Task: estimate the PBEsol result for m-phase HfO<sub>2</sub> (P21/c) containing barium at 3.12% and tungsten at 3.12% of all cations (cell and ions relaxed to zero stress, single Hf<sub>30</sub>BaWO<sub>64</sub> SQS cell) (remark: not checked against measurements).
Answer: shortest edge of the pseudocubic cell 5.120 Å, middle edge of the pseudocubic cell 5.198 Å and longest edge of the pseudocubic cell 5.266 Å

Q: What does r²SCAN-D4/SMD//B3LYP-D4 give for the aqueous cleavage of the Si-O bond of SiH-O at a corner of the cage Si4O6, whose other corners bear H (a cluster model of hydrogen silsesquioxane) by water (helped by H3PO4) (associative attack at 1 molar etchant, with 3 more water molecules included explicitly) (remark: this method missed its lab check)?
A: The Gibbs energy of the second intermediate relative to the separated reactants (adduct, 25 °C) is 32.5 kJ/mol.

Q: What does HSE06 at r²SCAN's lattice give for C on O's site next to Y on Hf's site in monoclinic HfO2 in P21/c (charge +2, at a 3-fold site of O, C1 symmetry, local vibrational mode: the highest of 2, mainly a stretch of O-C) (remark: its lab check passed, but had no case like this)?
A: The harmonic wavenumber is 1126 cm-1.

Q: What does ωB97M-V/SMD//B3LYP-D4 give for IM3 in the aqueous-phase attack of HF on the Si-N bond of SiF<sub>3</sub>-NHSiH<sub>3</sub> (Si₃N₄ cluster model) (1 further explicit water, etchant at 1 mol/L, associative path; at this point: adduct)?
A: The Si-N Wiberg bond order (bond to the leaving group) is 0.44, the intrinsic atomic orbital charge on the central Si is 2.00 e, the intrinsic atomic orbital charge on the leaving N is -0.94 e and the Si-O Wiberg bond order (new bond) is 0.35.

Task: estimate the HSE06 ΔSCF on r²SCAN+rVV10 geometries result for a C atom (bonded to 3 H and Al; one of 2 alike) of intact adsorbed AlMe2Cl on hydroxyl-free, siloxane-reconstructed α-quartz SiO<sub>2</sub>(0001) surface (adsorbate coverage of 0.70 per nm²) (remark: not checked against measurements).
Answer: core-level C 1s binding-energy shift (relative to C bonded to 3 H and Al in gaseous AlMe2Cl) -1.44 eV

Task: estimate the r2SCAN result for Ru<sub>Zn</sub> in ZnO (zinc oxide) (remark: this charge state isn't settled).
Answer: distance from the Ru atom to its nearest neighbour, O (charge +3) 1.82 Å, displacement of the Ru atom from the lattice site (charge +3) 0.32 Å, distance from the Ru atom to its nearest neighbour, O (charge +2) 1.90 Å, displacement of the Ru atom from the lattice site (charge +2) 0.32 Å, distance from the Ru atom to its nearest neighbour, O (charge +1) 1.99 Å and displacement of the Ru atom from the lattice site (charge +1) 0.34 Å

Task: estimate the HSE06 on r²SCAN geometries result for an In atom (bonded to 5 O; 4.00 Å from the defect) at interstitial H (charge -1; as H on metal; nearest metals Zn at 1.6 Å, Zn at 1.7 Å, In at 2.8 Å, Zn at 2.8 Å and Zn at 3.3 Å) in amorphous In-Zn oxide (In:Zn = 1:2) (remark: such values missed their lab check, which had only other elements; a learned potential made the glass; usually not the lowest form at this charge).
Answer: quadrupole coupling C_Q of ¹¹⁵In -114 MHz

Q: What does r2SCAN give for a Mn<sub>Ga</sub>-N<sub>i</sub> pair in GaN (gallium nitride) (charge -1, Cs symmetry, local vibrational mode: the 3rd highest of 3, in a phonon gap) (remark: its lab check passed, but had no case like this)?
A: The isotope shift of the harmonic wavenumber (¹⁵N in place of ¹⁴N at the defect's N) is -5.4 cm-1 and the isotope shift of the harmonic wavenumber (¹⁵N in place of ¹⁴N at an N 1.43 Å from the defect's N) is -6.4 cm-1.

Task: estimate the RPBE//r²SCAN+rVV10 result for the reaction Me* → CH2* + H* (ligand's decomposition on a metal; following CH4 → Me* + H) on bare W(110) surface (1.13 nm² simulation cell).
Answer: activation barrier 0.60 eV and reverse barrier 0.85 eV

Q: What does rev-vdW-DF2 give for the band of the scissor of NH2 bonded to Hf and Si (one mode per cell) at the reacting site after the step N-Hf(NH2)(NMe2)2* + NH3 → N-Hf(NH2)2(NMe2)* + HNMe2 (earlier: Hf(NMe2)4 binds at N-H and loses NMe2 as HNMe2, then NH3 replaces the grafted group's NMe2 with NH2, releasing HNMe2) on β-Si<sub>3</sub>N<sub>4</sub>(0001) with 6.0 NH<sub>2</sub>/nm² and 6.0 NH/nm² (slab model with a cell area of 1.5 nm²) (remark: such values missed their lab check in r2SCAN+rVV10; the product may have lower forms)?
A: The harmonic wavenumber is 1526 cm-1.

Task: estimate the r2SCAN result for In<sub>i</sub> in W<sub>2</sub>C (ditungsten carbide) in No. 162 (remark: not checked against measurements).
Answer: solution energy (against bulk In) 7.91 eV

Q: What does TASK on r²SCAN geometries give for GaAs (F-43m) with Mn on 3.12% of the Ga sites (6.9×10²⁰ cm⁻³) (periodic array of neutral dopants, at the undoped r2SCAN lattice, site symmetry -43m, no spin-orbit coupling) (remark: not checked against measurements)?
A: The energy of the conduction valley at L relative to the band edge (undoped host) is 0.337 eV and the change on doping in the energy of the conduction valley at L relative to the band edge is 0.006 eV.

Q: What does ωB97M-V/SMD//B3LYP-D4 give for Ga-P bond breaking by H<sub>3</sub>PO<sub>4</sub>(aq) in GaP modeled as a Ga(OH)<sub>2</sub>(H<sub>2</sub>O)-PH<sub>2</sub> cluster (1 M etchant, 2 more waters treated explicitly, bond from the metal to the incoming group forms first) (remark: this method missed its lab check; the change with temperature is unreliable; the metal has fewer neighbors than in many solids, so may react far more easily than its film; the metal may hold too few waters; ωB97M-V's barriers on metals are below measured ones)?
A: The Gibbs energy barrier at 80 °C (largest rise from the reactants or any minimum reached first) is 67.2 kJ/mol, the log10 of the Eyring rate per bond in s⁻¹ (80 °C, 1 mol/L of etchant) is 2.9, the Gibbs energy barrier at 160 °C (largest rise from the reactants or any minimum reached first) is 67.9 kJ/mol and the log10 of the Eyring rate per bond in s⁻¹ (160 °C, 1 mol/L of etchant) is 4.8.

Task: estimate the r2SCAN result for AlSb (space group F-43m) doped with 2.7×10²⁰ cm⁻³ Cd occupying 1.56% of the Al sublattice (periodic impurity array (q = 0), undoped r2SCAN+rVV10 latt. params., w/o SOC) (remark: not checked against measurements).
Answer: shift on doping of the lowest level into which the valence band edge splits -0.308 eV, spectral weight of the lowest level into which the valence band edge splits 11 %, shift on doping of the second-lowest level into which the valence band edge splits 0.076 eV and spectral weight of the second-lowest level into which the valence band edge splits 88 %

Task: estimate the HSE06 on r²SCAN geometries result for BP (F-43m) with Mg on 3.12% of the B sites (1.3×10²¹ cm⁻³) (periodic array of neutral dopants, at the undoped r2SCAN lattice, no spin-orbit coupling) (remark: not checked against measurements; its carriers are neither clearly free nor bound).
Answer: band velocity relative to the undoped band's (corrected for the array's band folding, valence band, at the level that one hole per dopant would reach) 0.83, spectral weight kept by the unfolded band (valence band, at the level that one hole per dopant would reach) 52 %, share of the band on Mg (valence band, at the level that one hole per dopant would reach) 3.4 % and share of the band on the replaced atom before doping (valence band, at the level that one hole per dopant would reach) 1.4 %

Task: estimate the r2SCAN result for an O atom (neighbours In at 2.11 Å (which has 5 O), In at 2.20 Å (5 O), In at 2.21 Å (5 O), In at 2.30 Å (4 O); 2.7 Å from the defect) at an O vacancy (charge 0; the missing O was bonded to 4 In; nearest metals In at 1.5 Å, In at 1.9 Å, In at 2.4 Å, In at 2.6 Å and In at 3.7 Å) in amorphous 10:1:1 indium-gallium-zinc oxide (remark: not checked against measurements; a learned potential made the glass; includes a lasting rearrangement of the glass; with the core hole its sign may differ).
Answer: initial-state O 1s binding-energy shift (relative to its element's mean in the defect-free film) 0.29 eV and initial-state O 1s binding-energy shift (relative to the same atom without the defect) 0.53 eV

Task: estimate the HSE06 on r²SCAN geometries result for an In atom (bonded to 6 O at 2.15 to 2.32 Å) in amorphous In-Ga-Zn oxide (In:Ga:Zn = 3:2:1) (defect-free, quenched sample 3) (remark: such values missed their lab check, which had only other elements; a learned potential made the glass).
Answer: quadrupole coupling C_Q of ¹¹⁵In 122 MHz

Q: What does r²SCAN with half a core hole give for an O atom (neighbours In at 2.12 Å (which has 6 O), In at 2.15 Å (3 O), In at 2.19 Å (6 O); 3.67 Å from the defect) at an O vacancy (charge 0; the missing O was bonded to 4 In; nearest metals In at 1.8 Å, In at 2.1 Å, In at 2.3 Å, In at 2.7 Å and Ga at 3.7 Å) in non-crystalline In-Ga oxide of metal composition In:Ga = 2:1 (remark: such values missed their lab check; a learned potential made the glass)?
A: The shift of the onset of the O K-edge absorption (relative to the same atom without the defect) is -0.11 eV and the shift of the centroid of the O K-edge absorption (relative to the same atom without the defect) is -0.14 eV.

Q: What does rev-vdW-DF2 give for SiH2I2 adsorbed on Ni/Si-terminated NiSi(111) precovered with 2.6 PF3 per nm² (1.16 nm² cell) (remark: this method missed its lab check on clean surfaces; it may split as it lands; an adsorbed state may be short-lived)?
A: The change in adsorption energy from the clean surface (positive if weaker) is 0.22 eV.

Q: What does HSE06 on r²SCAN geometries give for an In atom (bonded to 6 O; 2.72 Å from the defect) at interstitial H (charge +1; as a hydroxyl; nearest metals Zn at 2.4 Å, In at 2.5 Å, In at 2.6 Å, In at 2.7 Å and In at 3.0 Å) in amorphous 5:1:6 indium-gallium-zinc oxide (remark: such values missed their lab check, which had only other elements; a learned potential made the glass; the structure isn't a minimum in HSE06; the sign means little, as η is near 1)?
A: The quadrupole coupling C_Q of ¹¹⁵In is -63 MHz.

Q: What does r²SCAN+rVV10 on rev-vdW-DF2 geometries give for an ordered monolayer of the alcohol C12H26O (R-OH → RO* + ½ H2, R = dodecyl) on bare Cu(100) (3.94 molecules per nm², 1 per cell) (remark: not checked against measurements)?
A: The reaction energy per molecule (from the uncoated surface and the gas, negative if favourable) is -1.55 eV and the work function of the uncoated surface is 4.66 eV.

Task: estimate the rev-vdW-DF2//r²SCAN+rVV10 result for the etch step (*C)2Si(OH)2 + H2O(g) → (*C)Si(OH)3 + *CH (H2O breaking the Si-C back bond; once the site has reacted with 1 H2O) on 4H-SiC(0001), with one H on each top Si atom (0.98 nm² cell) (remark: not checked against measurements; on the hexagonally stacked one of this polytype's two terraces).
Answer: adsorption energy before reaction (negative if bound) -0.40 eV and reaction energy (from the separated reactants to the product) -0.41 eV

Task: estimate the r2SCAN result for Re<sub>W</sub> in WO<sub>3</sub> (tungsten trioxide) in No. 14.
Answer: distance from the Re atom to its nearest neighbour, O (charge +1) 1.73 Å and displacement of the Re atom from the lattice site (charge +1) 0.05 Å

Q: What does ωB97M-V/SMD//B3LYP-D4 with no outer waters give for the aqueous conversion of [Sr(C2H4NO2)(OH)(H2O)6] (distorted dodecahedral, singlet, ligand bound by 1 carboxyl O) to [Sr(C2H4NO2)(OH)(H2O)4] (octahedral, singlet, ligand bound by 1 carboxyl O) (balanced by liquid water; ligand, in any protonation state: glycinate) (remark: not checked against measurements)?
A: The standard Gibbs energy change at 25 °C is 3.3 kJ/mol.

Task: estimate the transition-state theory on r²SCAN+rVV10 result for an adsorbed Os monomer on clean α-Al<sub>2</sub>O<sub>3</sub>(0001) (remark: this method missed its lab check on barriers; the search for paths was incomplete).
Answer: rate per path of hopping in the easiest direction (25 °C) 110000 s⁻¹, rate per path of hopping in the easiest direction (100 °C) 3.3e+06 s⁻¹, rate per path of hopping in the easiest direction (250 °C) 1.7e+08 s⁻¹ and rate per path of hopping in the easiest direction (400 °C) 1.5e+09 s⁻¹

Task: estimate the binary-encounter-Bethe (BEB) theory on G0W0 levels//ωB97X-D3(BJ) result for gaseous GeMe3(OCH2CF3) (name: trimethyl(2,2,2-trifluoroethoxy)germane) (remark: this method missed its lab check).
Answer: peak total electron-impact ionization cross section 21.4 Å²

Q: What does r²SCAN with HSE06 band edges give for C<sub>Se</sub> in MgZn<sub>7</sub>Se<sub>8</sub> in No. 216 (ordered alloy, 16e site, 3Zn+1Mg neighbours, mean bond 2.47 Å, C at 0 eV and Se at -1.7 eV relative to their elemental phases, under the growth that favours the defect most) (remark: not checked against measurements)?
A: The formation energy with Fermi level at valence band top (charge +2) is 4.03 eV, the formation energy with Fermi level at valence band top (charge +1) is 4.19 eV, the formation energy with Fermi level at valence band top (charge 0) is 4.62 eV, the formation energy with Fermi level at valence band top (charge -1) is 4.99 eV, the formation energy with Fermi level at valence band top (charge -2) is 6.87 eV and the formation energy with Fermi level in mid gap is 3.75 eV.

Task: estimate the CCSD(T)//PBE0-D3(BJ) result for the gas-phase reaction Cu(OAc)2 → Cu(OAc) + OAc (remark: not checked against measurements; the program warned about an electronic state).
Answer: bond dissociation enthalpy at 298 K 366.2 kJ/mol

Q: What does PBE0-D3(BJ)//ωB97X-D3(BJ) give for gaseous SeCl(NEt2) (name: chloro(diethylamido)selenium) (remark: not checked against measurements; an electronic state is unsure)?
A: The anion vertical detachment energy (the anion is in loosely held pieces) is 3.96 eV.

Q: What does RPBE on r²SCAN geometries give for Na<sub>Al</sub> in Ni<sub>2</sub>Al<sub>3</sub> in No. 164 (lowest-energy inequivalent site, rich limits bounded by the elemental phases or spontaneous vacancy formation, competing compounds not considered) (remark: not checked against measurements)?
A: The solution energy (Ni-rich, Na from bulk Na) is 1.93 eV and the solution energy (Al-rich, Na from bulk Na) is 2.92 eV.

Task: estimate the HSE06 on r²SCAN geometries result for interstitial Mg in amorphous SnO<sub>2</sub> (Fermi level at the middle of the band gap) (remark: not checked against measurements; a learned potential made the glass).
Answer: most stable charge state 2 e

Task: estimate the PBEsol on r²SCAN geometries result for Mo migration by the vacancy mechanism in NbAl3 in I4/mmm (starting from Mo on Al's site and a vacancy of Al, whose lowest pair has Mo moved to Nb's site) (remark: not checked against measurements; an upper bound; activation energies built on it missed their lab check).
Answer: migration barrier (within the (001) plane) 1.58 eV, upper bound on the migration barrier (in all three dimensions) 1.89 eV and top of the highest hop in which the guest moves (above the lowest guest-vacancy pair) 1.32 eV